Computed values

* BaB2VO6 [R-3]: PBEsol+DMFT largest screened d-shell local moment in the paramagnetic phase 0.992 Bohr magnetons, instantaneous d-shell moment (maximum over sites) 1.528 Bohr magnetons
* CoSe2 [C2/m]: PBEsol+DMFT largest screened d-shell local moment in the paramagnetic phase 0.237 Bohr magnetons, instantaneous d-shell moment (maximum over sites) 1.396 Bohr magnetons, quasiparticle mass renormalization 1.351
* CoPdSi [P4/nmm]: PBEsol+DMFT largest screened d-shell local moment in the paramagnetic phase 0.227 Bohr magnetons, instantaneous d-shell moment (maximum over sites) 1.357 Bohr magnetons
* Mn2Co4AlGe [R-3m], Fe_Mn, substitution level 1/8: PBEsol+DMFT largest screened d-shell local moment in the paramagnetic phase 3.315 Bohr magnetons, instantaneous d-shell moment (maximum over sites) 3.516 Bohr magnetons
* Ba2TiMnSe6 [P-3m1], (10-10)-oriented surface, 18.0 Å slab: PBEsol+DMFT (remark: not the ground state) largest screened d-shell local moment in the paramagnetic phase 2.968 Bohr magnetons, instantaneous d-shell moment (maximum over sites) 3.237 Bohr magnetons
* Co4V2Si3Ge [Amm2]: PBEsol+DMFT largest screened d-shell local moment in the paramagnetic phase 1.379 Bohr magnetons, instantaneous d-shell moment (maximum over sites) 2.348 Bohr magnetons, quasiparticle mass renormalization 2.162
* VCoAs [Pnma], (001)-oriented surface, 3.4 Å slab: PBEsol+DMFT largest screened d-shell local moment in the paramagnetic phase 0.681 Bohr magnetons, instantaneous d-shell moment (maximum over sites) 2.025 Bohr magnetons, quasiparticle mass renormalization 1.723
* FeNi2InC [P4/mmm], neutral In vacancy, 30-atom cell: PBEsol+DMFT (remark: not the ground state) largest screened d-shell local moment in the paramagnetic phase 1.336 Bohr magnetons, instantaneous d-shell moment (maximum over sites) 2.109 Bohr magnetons
* Ba2CrO3F [P4/nmm], (100) surface, 9.8 Å film: PBEsol+DMFT largest screened d-shell local moment in the paramagnetic phase 2.913 Bohr magnetons, instantaneous d-shell moment (maximum over sites) 3.044 Bohr magnetons
* SrLaCo [Cmcm], (100) surface, 7.8 Å film: PBEsol+DMFT largest screened d-shell local moment in the paramagnetic phase 0.332 Bohr magnetons, instantaneous d-shell moment (maximum over sites) 1.445 Bohr magnetons, quasiparticle mass renormalization 1.309
* Mn6AlGa [P4/mmm]: PBEsol+DMFT largest screened d-shell local moment in the paramagnetic phase 1.579 Bohr magnetons, instantaneous d-shell moment (maximum over sites) 2.455 Bohr magnetons, quasiparticle mass renormalization 3.410
* Cs2LiCoC6N6 [Fm-3m], V_C[0], 32 atoms/cell: PBEsol+DMFT largest screened d-shell local moment in the paramagnetic phase 0.138 Bohr magnetons, instantaneous d-shell moment (maximum over sites) 1.305 Bohr magnetons
* Ti2CrN3 [P-3m1], neutral Cr vacancy, 48-atom cell: PBEsol+DMFT largest screened d-shell local moment in the paramagnetic phase 2.323 Bohr magnetons, instantaneous d-shell moment (maximum over sites) 2.703 Bohr magnetons
* NbW2S3Se3 [P3m1], V_Se[0] (site 1 of 3), 36 atoms/cell: PBEsol+DMFT largest screened d-shell local moment in the paramagnetic phase 0.122 Bohr magnetons, instantaneous d-shell moment (maximum over sites) 1.692 Bohr magnetons
* Heusler TiCo2Ge, (110)-oriented surface, 8.2 Å slab: PBEsol+DMFT largest screened d-shell local moment in the paramagnetic phase 0.320 Bohr magnetons, instantaneous d-shell moment (maximum over sites) 1.593 Bohr magnetons, quasiparticle mass renormalization 1.482
* Fe12SiGe3 [Pm-3m]: PBEsol+DMFT largest screened d-shell local moment in the paramagnetic phase 2.405 Bohr magnetons, instantaneous d-shell moment (maximum over sites) 2.643 Bohr magnetons
* MnNiSe2 [P-3m1], (10-10)-oriented surface, 9.4 Å slab: PBEsol+DMFT largest screened d-shell local moment in the paramagnetic phase 4.226 Bohr magnetons, instantaneous d-shell moment (maximum over sites) 4.300 Bohr magnetons
* V4ZnC2S [P-6m2], (11-20)-oriented surface, 4.5 Å slab: PBEsol+DMFT largest screened d-shell local moment in the paramagnetic phase 0.204 Bohr magnetons, instantaneous d-shell moment (maximum over sites) 1.843 Bohr magnetons, quasiparticle mass renormalization 1.215
* TaPd2Cu [P4/mmm], (110)-oriented surface, 4.0 Å slab: PBEsol+DMFT largest screened d-shell local moment in the paramagnetic phase 0.025 Bohr magnetons, instantaneous d-shell moment (maximum over sites) 0.737 Bohr magnetons, quasiparticle mass renormalization 1.016
* RhPt4, film, in (110) orientation,, approximately 9 Å thick, {210} in cubic notation: PBEsol+DMFT largest screened d-shell local moment in the paramagnetic phase 0.250 Bohr magnetons, instantaneous d-shell moment (maximum over sites) 1.306 Bohr magnetons, quasiparticle mass renormalization 1.088
* RuCo6Rh2 [Immm]: PBEsol+DMFT largest screened d-shell local moment in the paramagnetic phase 0.448 Bohr magnetons, instantaneous d-shell moment (maximum over sites) 1.570 Bohr magnetons, quasiparticle mass renormalization 1.674
* Ti3Co4Al [Fmmm]: PBEsol+DMFT largest screened d-shell local moment in the paramagnetic phase 0.415 Bohr magnetons, instantaneous d-shell moment (maximum over sites) 1.604 Bohr magnetons, quasiparticle mass renormalization 1.667
* TiZnGa [P-6m2], (11-20)-oriented surface, 4.2 Å slab: PBEsol+DMFT largest screened d-shell local moment in the paramagnetic phase 0.462 Bohr magnetons, instantaneous d-shell moment (maximum over sites) 1.736 Bohr magnetons, quasiparticle mass renormalization 1.304
* SrNi2Zn3 [P6/mmm]: PBEsol+DMFT largest screened d-shell local moment in the paramagnetic phase 0.045 Bohr magnetons, instantaneous d-shell moment (maximum over sites) 0.881 Bohr magnetons
* MnCu4In [P63mc], Mn_In[0], 36 atoms/cell: PBEsol+DMFT largest screened d-shell local moment in the paramagnetic phase 3.840 Bohr magnetons, instantaneous d-shell moment (maximum over sites) 3.930 Bohr magnetons
* CoPdPt7 [Fmm2]: PBEsol+DMFT largest screened d-shell local moment in the paramagnetic phase 1.779 Bohr magnetons, instantaneous d-shell moment (maximum over sites) 1.990 Bohr magnetons
* IrCo4 [I4/m], (110) surface, 7.9 Å film: PBEsol+DMFT largest screened d-shell local moment in the paramagnetic phase 1.594 Bohr magnetons, instantaneous d-shell moment (maximum over sites) 1.893 Bohr magnetons, quasiparticle mass renormalization 3.508
* Hf3TiS7Se [Cm], V_S[0] (site 6 of 7), 36 atoms/cell: PBEsol+DMFT largest screened d-shell local moment in the paramagnetic phase 0.630 Bohr magnetons, instantaneous d-shell moment (maximum over sites) 1.513 Bohr magnetons
* Co2Pt3Ni [P1]: PBEsol+DMFT largest screened d-shell local moment in the paramagnetic phase 1.454 Bohr magnetons, instantaneous d-shell moment (maximum over sites) 1.845 Bohr magnetons, quasiparticle mass renormalization 3.035
* chalcopyrite ZnGeAs2 [I-42d], Ni substituting for Zn, 25% Ni: PBEsol+DMFT (remark: doubtful: the cells may be in different spin or electronic states, so their differences needn't come from the stated change) largest screened d-shell local moment in the paramagnetic phase 0.033 Bohr magnetons, instantaneous d-shell moment (maximum over sites) 0.669 Bohr magnetons
* ScNbAs [Fmmm]: PBEsol+DMFT largest screened d-shell local moment in the paramagnetic phase 0.076 Bohr magnetons, instantaneous d-shell moment (maximum over sites) 1.704 Bohr magnetons, quasiparticle mass renormalization 1.053
* ScTiNi [P-62m]: PBEsol+DMFT largest screened d-shell local moment in the paramagnetic phase 0.190 Bohr magnetons, instantaneous d-shell moment (maximum over sites) 1.683 Bohr magnetons, quasiparticle mass renormalization 1.166